Computed values

1. Ge<sub>3</sub>SiO<sub>8</sub> (C2): DFT-PBEsol reciprocal of the direction-averaged inverse hole effective mass 2.714 m0
2. InGaTe2, sheet: GLLB-SC reciprocal of the direction-averaged inverse hole effective mass 2.247 m0
3. Mg2GeSiN4 (Pc), +1.2% uniaxial strain along [100]: DFT-PBEsol reciprocal of the direction-averaged inverse hole effective mass 1.661 m0, total energy per atom referenced to zero strain 1.262 meV/atom, axial stress under uniaxial loading (tensile positive) 3.112 GPa
4. SrCaPI (Pmm2): optB88-vdW reciprocal of the direction-averaged inverse hole effective mass 0.945 m0
5. GeSnSi<sub>4</sub>N<sub>8</sub> (P1), -2.4% uniaxial strain along [100]: DFT-PBEsol (remark: doubtful) reciprocal of the direction-averaged inverse hole effective mass 1.191 m0
6. lithium zinc titanium oxide (Li<sub>2</sub>ZnTiO<sub>4</sub>) (P-6m2): DFT-PBE (remark: doubtful) reciprocal of the direction-averaged inverse hole effective mass 0.947 m0
7. double perovskite Cs<sub>2</sub>NaYF<sub>6</sub>: DFT-r2SCAN (remark: doubtful) reciprocal of the direction-averaged inverse hole effective mass 6.386 m0
8. LiTaTeO<sub>6</sub> (Imma): DFT-r2SCAN reciprocal of the direction-averaged inverse hole effective mass 1.343 m0
9. rhombohedral GeTe, -0.75% biaxial strain in the (0001) plane: DFT-PBE reciprocal of the direction-averaged inverse hole effective mass 0.124 m0; vs lab value: GeTe (R3m): hole mass 0.3 m_e (2e+20 carriers per cm³, density-of-states)
10. Mg<sub>2</sub>CdIn<sub>2</sub>SiO<sub>8</sub> (Cm), +1.6% biaxial strain in the (001) plane, other dimensions held: DFT-r2SCAN (remark: doubtful) reciprocal of the direction-averaged inverse hole effective mass 2.352 m0
11. mercury beryllium sulfide (HgBeS<sub>2</sub>) (P3m1): DFT-PBEsol reciprocal of the direction-averaged inverse hole effective mass 0.355 m0, G<sub>VRH</sub> 29.37 GPa, aggregate Young's modulus Y (VRH) 77.28 GPa, C<sub>11</sub> 92.11 GPa, C<sub>12</sub> 45.62 GPa
12. HfZrS<sub>3</sub>Se (P3m1): DFT (LDA) (remark: doubtful: the gap is so narrow that the bands may be inverted) reciprocal of the direction-averaged inverse hole effective mass 0.275 m0
13. GeSiO4 (Pmma): DFT-r2SCAN (remark: doubtful) reciprocal of the direction-averaged inverse hole effective mass 2.007 m0
14. scandium aluminum gallium nitride (Sc<sub>4</sub>AlGaN<sub>6</sub>) (C2/m), +2.4% biaxial strain in the (001) plane: LDA (VWN) reciprocal of the direction-averaged inverse hole effective mass 0.439 m0
15. lithium indium oxide (LiInO<sub>2</sub>) (I4<sub>1</sub>/amd), +1.2% biaxial strain in the (001) plane: DFT-PBEsol (remark: doubtful) reciprocal of the direction-averaged inverse hole effective mass 1.248 m0
16. BaTiO3 (Amm2): DFT-PBEsol (remark: doubtful) reciprocal of the direction-averaged inverse hole effective mass 1.155 m0
17. W<sub>2</sub>Mo<sub>2</sub>S<sub>7</sub>Se (Pm), -1.5% biaxial strain in the (001) plane: GFN1-xTB (tight binding) (remark: doubtful: it relaxed to a cell whose proportions differ from the given one's by over 8%) reciprocal of the direction-averaged inverse hole effective mass 0.860 m0, total energy per atom referenced to zero strain 5.224 meV/atom, mean in-plane stress (negative in compression) -3.295 GPa
18. cesium lead iodide (CsPbI<sub>3</sub>) (Pm-3m), on the lattice of CsPbBr3: PBE+D3 reciprocal of the direction-averaged inverse hole effective mass 0.034 m0
19. HfSnS<sub>3</sub>O (Cm), +2.4% uniaxial strain along [010]: DFT-PBE reciprocal of the direction-averaged inverse hole effective mass 1.179 m0, total energy per atom referenced to zero strain 4.295 meV/atom, axial stress under uniaxial loading (tensile positive) 2.693 GPa
20. Ga2BP3 (Imm2), -3% biaxial strain in the (001) plane: PBEsol+D3(BJ) reciprocal of the direction-averaged inverse hole effective mass 0.247 m0
21. GeSn2S3Se3, sheet: DFT (LDA) reciprocal of the direction-averaged inverse hole effective mass 0.471 m0
22. Ca<sub>2</sub>NH (P-6m2), at 6 GPa: DFT-PBEsol reciprocal of the direction-averaged inverse hole effective mass 1.325 m0
23. Sc5GaN6 (P2/m), on the lattice of Sc5InN6: DFT-PBEsol (remark: doubtful: the gap is so narrow that the bands may be inverted) reciprocal of the direction-averaged inverse hole effective mass 0.374 m0
24. Mg2CdCaS4 (Cm): DFT-PBEsol reciprocal of the direction-averaged inverse hole effective mass 1.612 m0, G<sub>VRH</sub> 11.39 GPa, aggregate Young's modulus Y (VRH) 31.85 GPa, Poisson's ratio (Hill) 0.399, longitudinal wave velocity of the polycrystalline aggregate 4.960 km/s